First-principles data

1. BiAuSr in P6̄m2, hexagonal: PBEsol density of states within about 0.2 eV of the Fermi level 0.311 states/eV per atom, mean Fermi velocity 4.009 10⁵ m/s
2. LiAgAl2Se4 in I-42m: HSE06 lattice constant a 5.543 Å, lattice constant c 12.39 Å, density 4.227 g/cm³, mean distance to the nearest neighbour 2.457 Å, mean distance from Se to its 4 nearest neighbours 2.502 Å
3. Al₈La₃Sr in P3m1, trigonal: PBEsol volume 22 Å³/atom
4. NbTaBi₂O₈ in P2, monoclinic: AM05 mean electronic relative permittivity 6.639, long-wavelength refractive index (mean over directions) 2.577
5. Pt₆VTa in Cmmm, orthorhombic, +2.4% equibiaxial strain in (001): r2SCAN density of states within about 0.2 eV of the Fermi level 0.584 states/eV per atom, spin polarisation near the Fermi level 30.26 %, largest spin moment on one atom 1.600 μB, energy relative to the unstrained cell 26.66 meV/atom, mean in-plane stress, positive in tension 11.20 GPa
6. ZnNa₂O₂ in Ibam, orthorhombic: HSE06 calculated band gap 3.1 eV
7. AuV in P4/nmm, tetragonal, lattice parameters set to TiAu values: HSE06 calculated band gap 0.0 eV
8. Rh₂BaO₆ in P3̄1m, trigonal: LDA density of states within about 0.2 eV of the Fermi level 0.678 states/eV per atom
9. HgZn3Te4 in Amm2: HSE06 calculated band gap 1.4 eV
10. CuNiBa₂ in R3m, rhombohedral: SevenNet-0 (machine-learned potential) energy of formation -0.1 eV/atom
11. Li3VTe4 in P-43m: rev-vdW-DF2 mean electron mass 1.55 m_e
12. RhCu5 in Cmmm, +5.4% shear strain between [100] and [001]: HSE06 density of states within about 0.2 eV of the Fermi level 0.261 states/eV per atom, energy relative to the unstrained cell 7.096 meV/atom, shear stress 3.623 GPa